First-principles data

1. In3Al5Cu4Fe2 (space group C2): PBEsol+DMFT maximum PM-phase persistent d-shell moment 0.795 μ_B, largest instantaneous d-shell moment m_inst 1.780 μ_B, quasiparticle mass enhancement factor m*/mb 1.704
2. MgDy2S3 (space group P-3m1): HSE06 total magnetic moment per atom 1.4 Bohr magnetons per atom
3. C7H6P2 (space group P21): DSH calculated smallest direct gap 4.404 eV
4. ZnIr7 (space group Fm-3m): SevenNet-0 (machine-learned potential) bulk modulus K 293 GPa
5. Ti2TaC (space group P63/mmc), at 15 GPa: HSE06 mean density of states in a window of roughly ±0.2 eV centred on EF 0.596 states/eV per atom
6. In3MnSr (space group Pm-3m): r2SCAN Voigt–Reuss–Hill shear modulus 23.52 GPa, Hill-averaged Young's modulus 59.74 GPa, largest local magnetic moment (spin contribution) 3.158 μ_B, Poisson's ratio (Voigt–Reuss–Hill average) 0.270, speed of sound (longitudinal, polycrystalline) 3.547 km s⁻¹, shear sound speed (polycrystalline) 1.990 km s⁻¹
7. SrLaSn4 (space group P2/m): SCAN (remark: doubtful) mean density of states in a window of roughly ±0.2 eV centred on EF 0.474 states/eV per atom
8. OsS2I12 (space group C2/m): rVV10 avg. 1NN shell distance (I site) 2.648 Å
9. Zr4C2NO (space group Cmmm): HSE06 mean density of states in a window of roughly ±0.4 eV centred on EF 0.232 states/eV per atom
10. Pb2BaTe3 (space group P-3m1): vdW-DF-cx (remark: doubtful: it includes the strain energy of another functional's geometry) formation enthalpy -0.9 eV per atom
11. Al2NiRu4Ta (space group R-3m): PBEsol mean atomic volume 13 Å3/atom
12. CuCdF5 (space group C2/m): PBEsol mean density of states in a window of roughly ±0.2 eV centred on EF 0.194 states/eV per atom, electron spin polarization in an energy window around EF 43.77 %, largest local magnetic moment (spin contribution) 0.595 μ_B
13. SrPb3V2O8 (space group Amm2): r2SCAN mean density of states in a window of roughly ±0.4 eV centred on EF 0.241 states/eV per atom, electron spin polarization in an energy window around EF 97.52 %, largest local magnetic moment (spin contribution) 1.088 μ_B
14. Y2FeO4 (space group I4/mmm), at 2 GPa: PBEsol total magnetic moment per atom 0.4 Bohr magnetons per atom
15. SnSbAs2 (space group R3m): HSE06 calculated bandgap energy 0.0 eV
16. Nb6NiGa (space group Pm-3): SevenNet-0 (machine-learned potential) lowest q = 0 optical phonon frequency ν_opt (minus sign if imaginary) 92.11 cm-1